{"compound": "Ca₄Au₂S", "space_group": "P2₁/m, no. 11", "method": "MACE-MPA-0 (machine-learned potential)", "lowest zone-center optical phonon frequency (negative if imaginary) [cm^-1]": -85.39}
{"compound": "Sn₂SeTe", "space_group": "P4/mmm, no. 123", "system": "on the lattice of Ge2SeTe", "method": "DFT (r2SCAN)", "DOS within ~0.2 eV of EF [states/eV per atom]": 0.118}
{"compound": "tetragonal perovskite SrRuO₃", "space_group": "I4/mcm, no. 140", "system": "+2.4% biaxial strain in the (100) plane", "method": "DFT (r2SCAN)", "cell length c [Å]": 8.184, "density [g/cm3]": 6.279, "nearest-neighbor distance averaged over all atoms [Å]": 2.120, "shortest Sr nearest-neighbour distance [Å]": 2.594, "maximum distance from Sr to its first-shell neighbors [Å]": 3.092, "ε⊥ (normal to the (100) plane) [%]": -2.058, "lab value": "unstrained SrRuO3 (orthorhombic perovskite, Pnma): density = 6518 kg/m³"}
{"compound": "CdBiAsO₅", "space_group": "P-1, no. 2", "method": "DFT (r2SCAN)", "theoretical bandgap [eV]": 3.58}
{"compound": "LiYbAu₂P₂", "space_group": "P-3m1, no. 164", "method": "r²SCAN+rVV10", "DOS within ~0.2 eV of EF [states/eV per atom]": 1.319}
{"compound": "WTi₂S₂Se₄", "space_group": "P3m1, no. 156", "system": "-2% biaxial strain in the (0001) plane", "method": "LAK", "remark": "doubtful: so small a gap may close between the k-points", "theoretical bandgap [eV]": 0.04}
{"compound": "W2Ru5Ni", "space_group": "Amm2", "method": "r²SCAN+rVV10", "DOS within ~0.2 eV of EF [states/eV per atom]": 0.631}
{"compound": "AuCuO", "space_group": "P2₁/m, no. 11", "system": "-1% biaxial strain in the (100) plane", "method": "hybrid DFT (HSE06)", "unit cell dimension a [Å]": 4.646, "b-axis lattice constant [Å]": 6.352, "cell length c [Å]": 6.238, "density [g/cm3]": 9.986, "nearest-neighbor distance averaged over all atoms [Å]": 1.926, "shortest O nearest-neighbour distance [Å]": 1.860}